DFT results

We ran r2SCAN on V3Mo2O12 (Pbcn) and found that its ΔE_f is -2.35 eV per atom.